Computed values

Task: estimate the HSE06+D3 result for AuH4WNTe4 [I-4, No. 82] (keeping the AgH4WNTe4 lattice).
Answer: calculated min. direct gap 1.305 eV

Q: What does PET-OMat-S (machine-learned potential) give for WTaSiGe3 [C2]?
A: The K0 is 166 GPa.

Task: estimate the DFT-r2SCAN result for Sc5P4S [I4/mmm] (at 3 GPa).
Answer: volume per atom 18.1 Å³/atom

Q: What does vdW-DF-cx give for Ti4SeTe7 [Pm, No. 6] (remark: doubtful: it includes the strain energy of another functional's geometry)?
A: The ΔEf is -0.66 eV/atom.